DFT results

reaction in which OH⁻ cleaves the Hf–N bond of HfF3-NHHf(OH)3, a model fragment of an oxidised hafnium nitride surface, in an aqueous medium, 3 extra explicit H2O, [etchant] = 1 M, hydrolysis pathway | r²SCAN-D4/SMD//B3LYP-D4 (remark: this method missed its lab check; the metal has fewer neighbors than in many solids, so may react far more easily than its film; the metal may hold too few waters; ωB97M-V's barriers on metals are below measured ones; forms with a further bridge, which can be much lower, were left out) | Gibbs energy barrier at 25 °C (largest rise from the reactants or any minimum reached first): 78.7 kJ/mol | log10 of the Eyring rate per bond in s⁻¹ (25 °C, 1 mol/L of etchant): -1.0
C (Fd-3m), Fe on C's site, charge +1, 1 unpaired electron, no free-carrier scattering, 1e20 defects/cm³ | r²SCAN + T-matrix and Boltzmann transport (remark: this method missed its lab check on dopants that give free carriers; leaves out scattering by the defect's spin or reorientation) | mean phonon-defect scattering rate from the mass change alone (4 THz): 0.71 ns⁻¹ | mean phonon-defect scattering rate from the mass change alone (6 THz): 5.3 ns⁻¹ | mean phonon-defect scattering rate from the mass change alone (8 THz): 33 ns⁻¹ | mean phonon-defect scattering rate from the mass change alone (12 THz): 370 ns⁻¹ | mean phonon-defect scattering rate from the mass change alone (16 THz): 90 ns⁻¹ | mean phonon-defect scattering rate from the mass change alone (24 THz): 74 ns⁻¹
a-In–Ga–Zn–O with cation ratio In:Ga:Zn = 1:2:1, Ga atom (bonded to 5 O; 3.07 Å from the defect) at interstitial H (charge +1; as a hydroxyl; nearest metals Zn at 2.2 Å, Zn at 2.6 Å, Ga at 2.7 Å, Ga at 2.8 Å and In at 2.9 Å) | LAK on r²SCAN geometries (remark: such values missed their lab check; a learned potential made the glass) | quadrupole coupling C_Q of ⁷¹Ga: 17.8 MHz
gaseous InCl2(iPr-amd)⁺, doublet, cation of: dichloro(N,N'-diisopropylacetamidinato)indium | ωB97X-D3(BJ) | zero-point energy: 6.721 eV